Simulation summary

At the LDA level, Si5CGe4(11-20) (space group No. 160) (slab thickness = 5.6 Å) (remark: doubtful: it includes the strain energy of another functional's geometry) shows a surface formation energy of 1.0 J m-2.

At the PET-OMat-S (machine-learned potential) level, ordered TiSi1.5Ge0.5(100) (space group No. 5) (slab thickness = 8.5 Å) shows a surface formation energy of 1.6 J m-2.

At the BLYP level, the (001) surface of Ir2Co3 (space group Immm) (6.5 Å film) (remark: doubtful: it includes the strain energy of another functional's geometry) shows a surface formation energy of 2.2 J m-2.

At the GGA-PBEsol level, the (010) surface of SnS (space group Pnma) (10.0 Å film) shows a surface formation energy of 0.5 J m-2.

According to revTPSS, FeTeS(100) (space group No. 31) (slab thickness = 7.2 Å) (remark: doubtful: it includes the strain energy of another functional's geometry) has a surface formation energy of 1.2 J m-2.

According to PET-MAD-S 1.6 (machine-learned potential), YHg(110) (space group No. 221) (slab thickness = 15.6 Å) has a surface formation energy of 1.1 J m-2.

At the PET-OMAD-S (machine-learned potential) level, FeTeSe(100) (space group No. 31) (slab thickness = 9.4 Å) shows a surface formation energy of 1.1 J m-2.

According to r2SCAN+rVV10, the (0001) surface of trigonal Te (space group P3221) (9.9 Å film) (remark: doubtful: it includes the strain energy of another functional's geometry) has a surface formation energy of 0.6 J m-2.

According to GGA-PBE, the (100) surface of ZrO2 (space group P42/nmc) (7.2 Å film) has a surface formation energy of 0.9 J m-2. As measured, ZrO2 (tetragonal, P42/nmc) has a mean surface energy of 0.9 J/m² (nanostructure, surface enthalpy, nanocrystalline samples, area from XRD crystallite size, oxide melt solution calorimetry).

At the MACE-MPA-0 (machine-learned potential) level, WGeSi(010) (space group No. 63) (slab thickness = 12.1 Å) shows a surface formation energy of 1.7 J m-2.

According to r2SCAN+D4, wurtzite CdTe(10-10) (space group No. 186) (slab thickness = 4.0 Å) (remark: doubtful: it includes the strain energy of another functional's geometry) has a surface formation energy of 0.3 J m-2.

At the RPBE+D3 level, rock-salt MgS(001) (space group No. 225) (slab thickness = 12.9 Å) shows a surface formation energy of 0.7 J m-2.

According to GGA-PBEsol, Cu2InAlO4(10-10) (space group No. 164) (slab thickness = 5.3 Å) has a surface formation energy of 0.7 J m-2.

According to WC, the (001) surface of Li2AgSn2 (space group I41/amd) (14.9 Å film) (remark: doubtful: it includes the strain energy of another functional's geometry) has a surface formation energy of 1.1 J m-2.

At the r²SCAN level, CoAgCu2(11-20) (space group No. 187) (slab thickness = 3.9 Å) (remark: doubtful: it includes the strain energy of another functional's geometry) shows a surface formation energy of 1.5 J m-2.

At the GGA-PBE level, layered hexagonal AlN(0001) (slab thickness = 6.3 Å) shows a surface formation energy of 0.8 J m-2.

At the GGA-PBE level, RuNiGe2(100) (space group No. 4) (slab thickness = 14.3 Å) shows a surface formation energy of 1.4 J m-2.

At the GGA-PBE level, TiTaAl4(010) (space group No. 38) (slab thickness = 9.7 Å) (remark: doubtful: it includes the strain energy of another functional's geometry) shows a surface formation energy of 1.8 J m-2.

At the PBE+D3 level, Mg2SnSiN4(100) (space group No. 82) (slab thickness = 4.7 Å) (remark: doubtful: it includes the strain energy of another functional's geometry) shows a surface formation energy of 1.8 J m-2.

According to r²SCAN, TcO2(010) (space group No. 14) (slab thickness = 7.1 Å) (remark: doubtful: it includes the strain energy of another functional's geometry) has a surface formation energy of 1.9 J m-2.

At the GGA-PBEsol level, Au2AgSn(001) (space group No. 63) (slab thickness = 7.4 Å) shows a surface formation energy of 0.7 J m-2.

At the r²SCAN level, the (010) surface of CdSb (space group Pbca) (8.4 Å film) shows a surface formation energy of 0.4 J m-2.

According to PBE+D3(BJ), the (010) surface of Sb4Se3Te3 (space group C2/m) (8.3 Å film) (remark: doubtful: it includes the strain energy of another functional's geometry) has a surface formation energy of 0.6 J m-2.

According to rigid-ion Morse (force field), Al4GeO8(001) (space group No. 12) (slab thickness = 22.7 Å) has a surface formation energy of 2.4 J m-2.

According to PBE+rVV10L, the (001) surface of rock-salt TiN (space group Fm-3m) (8.5 Å film) (remark: doubtful: it includes the strain energy of another functional's geometry) has a surface formation energy of 1.7 J m-2.

At the r²SCAN level, TlSe-type TlInS2(100) (slab thickness = 7.7 Å) shows a surface formation energy of 0.2 J m-2.

At the MACE-MPA-0 (machine-learned potential) level, FeNiSe2(11-20) (space group No. 164) (slab thickness = 5.4 Å) shows a surface formation energy of 0.4 J m-2.

According to PET-OMat-S (machine-learned potential), CaCrO4(110) (space group No. 141) (slab thickness = 13.0 Å) has a surface formation energy of 0.4 J m-2.

According to GGA-PBE, Nb2BP(11-20) (space group No. 194) (slab thickness = 5.0 Å) has a surface formation energy of 2.8 J m-2.

At the PET-OMat-S (machine-learned potential) level, the (100) surface of CoNiGeSi (space group P21) (13.7 Å film) shows a surface formation energy of 1.1 J m-2.

According to PET-OMat-S (machine-learned potential), InGaNAs(11-20) (space group No. 160) (slab thickness = 5.6 Å) (remark: doubtful: the cell's symmetry or starting geometry may have kept it from a lower structure) has a surface formation energy of 0.2 J m-2.

At the GGA-PBEsol level, SrLa(11-20) (space group No. 187) (slab thickness = 7.7 Å) shows a surface formation energy of 0.6 J m-2.